| Crystal | Space group | Case | Method | Remark | Result | experimental value |
|---|---|---|---|---|---|---|
| SnSi2Ge6C | Cm, No. 8 | - | r2SCAN | - | volume per atom 20.8 Å³ per atom | - |
| Fe2Ni3Al3 | Amm2, No. 38 | - | HSE06 | doubtful: it includes the strain energy of another functional's geometry | formation energy -0.47 eV atom⁻¹ | - |
| Rb2VF2Cl4 | C2/m, No. 12 | S_Cl (site 1 of 2), site fraction 1/16 | r2SCAN+D3(BJ)-ATM | doubtful: it includes the strain energy of another functional's geometry | ΔE_sub 2.09 eV | - |
| UCrO4 | P21/c | (001) surface, 10.7 Å film | PBEsol+SOC | - | magnetic moment per atom 0.61 μB per atom | - |
| HfTaS2Se2 | C2/m, No. 12 | - | r2SCAN+D3(BJ) | - | unit cell dimension a 13.59 Å; unit-cell parameter b 3.533 Å; cell length c 6.153 Å; density 7.224 g/cm3; mean nearest-neighbour (NN) spacing 2.530 Å; β (conventional cell) 115.2 deg | - |
| RuCo2Ag | P3m1, No. 156 | (11-20)-oriented surface, thickness t = 5.3 Å | r2SCAN | - | theoretical E_gap 0.00 eV | - |
| rock-salt ZrN | Fm-3m | (001) surface, 11.4 Å film | r2SCAN | - | WF 2.18 eV | ZrN (Fm-3m): work function 3.9 eV |
| IrCuO4 | I41md | neutral Ir vacancy, 24-atom cell | HSE06 | - | DOS near E_F (about ±0.4 eV) 0.290 states/eV per atom | - |
| kyanite (Al2SiO5) | - | Pt_Al (site 4 of 4), site fraction 1/8 | r2SCAN+rVV10 | - | total magnetization of the cell 1 μ_B; largest local spin magnetic moment μ_spin 0.577 μ_B | - |
| Sr4SbP2 | I-42d, No. 122 | As_Sb, site fraction 1/4 | optB88-vdW | doubtful: it includes the strain energy of another functional's geometry | ΔE_sub -0.36 eV | - |
| Nb2Mo3N5 | P-6m2, No. 187 | neutral V_Mo (site 2 of 2), 40-atom simulation cell | HSE06 | - | DOS near E_F (about ±0.4 eV) 0.288 states/eV per atom | - |
| CaScSe2 | P4/nmm, No. 129 | (100)-oriented surface, thickness t = 4.0 Å | HSE06 | doubtful: it includes the strain energy of another functional's geometry | specific surface energy 0.73 J m⁻² | - |
| Fe7Co | P4/mmm, No. 123 | - | MEAM (force field) | - | volume per atom 11.7 Å³ per atom | - |
| Hf2N2Se | P6_3/mmc, No. 194 | Ge_N, site fraction 1/16 | HSE06 | - | unit cell dimension a 3.676 Å; cell length c 13.20 Å; doped-site bond distance d_avg, averaged over the 4 nearest neighbours 2.509 Å; lattice volume change on a per-atom basis 3.599 % | - |
| ilmenite-type MgGeO3 | - | Au_Ge, site fraction 1/14 | LDA | - | total magnetization of the cell 0.999 μ_B; largest local spin magnetic moment μ_spin 0.366 μ_B | - |
| NbMoSe2Te2 | P-6m2, No. 187 | Sb_Nb, site fraction 1/4 | PBEsol | doubtful: it includes the strain energy of another functional's geometry | ΔE_sub 3.38 eV | - |
| MgRu2Sn2 | P4/mbm | (100) surface, 3.7 Å film | PBEsol | - | specific surface energy 1.77 J m⁻² | - |
| Nb5W2 | I4/mmm | neutral Nb vacancy (site 2 of 3), 35-atom cell | r2SCAN+SOC | - | DOS near E_F (about ±0.4 eV) 0.998 states/eV per atom | - |
| CuPdBiSe3 | P212121 | (001) surface, 13.3 Å film | r2SCAN+D3(BJ)-ATM | - | specific surface energy 0.39 J m⁻² | - |
| Y2Cu2Te | P-6m2, No. 187 | - | PBEsol | - | DOS near E_F (about ±0.4 eV) 0.653 states/eV per atom | - |
| vacancy-ordered double perovskite Rb2TeI6 | P4/mnc | neutral I-on-Te antisite, 36-atom cell | r2SCAN | - | total magnetization of the cell 1 μ_B; largest local spin magnetic moment μ_spin 0.303 μ_B | - |
| Sc2Te3 | Immm, No. 71 | (010)-oriented surface, thickness t = 14.4 Å | BEEF-vdW | - | ionisation energy 5.16 eV | - |
| TiS | P63/mmc | Mg substituting for Ti, 1 in 18 | HSE06 | - | DOS near E_F (about ±0.4 eV) 0.457 states/eV per atom | - |
| EuS2 | Immm | - | PBEsol | - | formation energy -1.51 eV atom⁻¹ | - |